DFT results

TiGaRuIr [F-43m], 1 + 1 superlattice; DFT (PBEsol); density of states within about 0.4 eV of the Fermi level 0.262 states/eV per atom; shear modulus (Hill average) 126.8 GPa; Young's modulus (Hill average) 325.5 GPa; highest zone-centre vibration of the computed cell 247.7 cm⁻¹; Poisson's ratio (Hill average) 0.283; longitudinal speed of sound in a polycrystal 5.830 km/s
dizirconium silicide [I4/mcm, no. 140]; SCAN; density of states within about 0.4 eV of the Fermi level 0.540 states/eV per atom
La4GePTe2 [Cmmm]; DFT-LDA; density of states within about 0.4 eV of the Fermi level 0.414 states/eV per atom
MnPd₂Pt₂Ni₃ intermetallic [P4/nmm, no. 129], (2,2) superlattice; r2SCAN meta-GGA; density of states within about 0.4 eV of the Fermi level 0.873 states/eV per atom; spin polarisation near the Fermi level -51.99 %; largest spin moment on one atom 3.900 μB
cubic Laves phase LaOs₂; HISS; density of states within about 0.4 eV of the Fermi level 0.768 states/eV per atom
ω-Ta [P6/mmm]; DFT (PBEsol); density of states within about 0.4 eV of the Fermi level 1.012 states/eV per atom
manganese ruthenium phosphide MnRuP₄ [P2/m, no. 10]; DFT-LDA; density of states within about 0.4 eV of the Fermi level 0.436 states/eV per atom; spin polarisation near the Fermi level -46.45 %; largest spin moment on one atom 0.961 μB
AgAuIn₄ intermetallic [P4/mbm, no. 127], (2,2) superlattice; r2SCAN meta-GGA (remark: doubtful); density of states within about 0.4 eV of the Fermi level 0.326 states/eV per atom